CaCl(g) + e⁻ → Ca(g) + Cl⁻(g) / r²SCAN-D4//ωB97X-D3(BJ) (remark: not checked against measurements) / thermochemical threshold energy at 0 K: 1.01 eV
second intermediate in the aqueous cleavage of the Si-O bond of SiF3-OSi(OH)3 (a cluster model of SiO2) by HO2⁻ (keeping its O-O bond), 3 further explicit waters, etchant at 1 mol/L, associative path; at this point: adduct / B3LYP-D4/C-PCM / Si-O distance (bond to the leaving group): 1.644 Å